1. IrV9(100) surface (No. 12), 12.0 Å thick film: DFT (r2SCAN) mean distance to the nearest neighbour 2.460 Å, distance between the film's outermost nuclei 10.62 Å, shortest distance between two atoms 2.358 Å
2. InAgMg2S4(010) surface (No. 8), 4.1 Å thick film: hybrid DFT (HSE06) mean distance to the nearest neighbour 2.374 Å, distance between the film's outermost nuclei 2.807 Å, shortest distance between two atoms 2.327 Å
3. In4Co2Sc5(100) surface (No. 55), 3.7 Å thick film: DFT (r2SCAN) mean distance to the nearest neighbour 2.567 Å, distance between the film's outermost nuclei 3.378 Å, shortest distance between two atoms 2.322 Å
4. Sc2Hf3N4 (P-3m1), (10-10) surface, 8.3 Å film: DFT (r2SCAN) mean distance to the nearest neighbour 2.135 Å, distance between the film's outermost nuclei 7.089 Å, shortest distance between two atoms 2.008 Å
5. Ga3P2As (Cc), (010) surface, 11.7 Å film: hybrid DFT (HSE06) mean distance to the nearest neighbour 2.363 Å, distance between the film's outermost nuclei 10.29 Å, shortest distance between two atoms 2.320 Å
6. CrV(110) surface (No. 74), 7.0 Å thick film: DFT (r2SCAN) mean distance to the nearest neighbour 2.327 Å, distance between the film's outermost nuclei 5.611 Å, shortest distance between two atoms 2.266 Å
7. CaMgAuIn, (110) film, about 12 Å thick (on the ordered crystal's own axes), with Cd for the outermost In: DFT-PBEsol mean distance to the nearest neighbour 2.795 Å, height between the outermost atoms 11.10 Å, distance from a replaced site to the nearest atom of the rest of the film 2.754 Å
8. Zr3Mg(10-10) surface (No. 166), 9.1 Å thick film: DFT (r2SCAN) mean distance to the nearest neighbour 3.022 Å, distance between the film's outermost nuclei 8.393 Å, shortest distance between two atoms 2.884 Å
9. Zn4HgS3Se2(100) surface (No. 44), 5.9 Å thick film: hybrid DFT (HSE06) mean distance to the nearest neighbour 2.365 Å, distance between the film's outermost nuclei 4.361 Å, shortest distance between two atoms 2.292 Å
10. SrW2O6 (C2/m), (010) surface, 17.6 Å film: hybrid DFT (HSE06) mean distance to the nearest neighbour 1.933 Å, distance between the film's outermost nuclei 17.05 Å, shortest distance between two atoms 1.760 Å
11. SnPtS2Te2 (Imm2), (010) surface, 7.8 Å film: DFT (r2SCAN) mean distance to the nearest neighbour 2.537 Å, distance between the film's outermost nuclei 7.364 Å, shortest distance between two atoms 2.430 Å
12. tetragonal TlS (I4/mcm), (100) surface, 11.5 Å film: DFT (r2SCAN) mean distance to the nearest neighbour 2.752 Å, distance between the film's outermost nuclei 10.37 Å, shortest distance between two atoms 2.532 Å